First-principles data

otherwise hydrogen-terminated Si(110) surface, cell's unreacted Si-H bonds (8, held in place) around the step BH3(g) → BH2* + H* (at two bonded surface atoms (bare Si and bare Si)), cell covering 1.3 square nanometres by PBEsol Born charges (remark: not checked against measurements; rough, from few k-points) → total infrared stretching intensity before the reaction step, polarised perpendicular to the surface 58 km/mol